Computed values

AlB2-type YB2 (P6/mmm) was studied in DFT-r2SCAN, where its superconducting gap variation across the Fermi surface (r2SCAN, SOC-corrected where applicable) equals 76 %, its clean-limit λL (r2SCAN, SOC-corrected where applicable) equals 45 nm, its intrinsic coherence length ξ0 (r²SCAN, SOC-corrected where applicable) equals 739 nm, its electron–phonon coupling constant times mean square phonon energy (r2SCAN, including any spin–orbit correction) equals 1009 meV² and its logarithmic average phonon frequency ω_log in r2SCAN, including any spin-orbit correction equals 39.2 meV.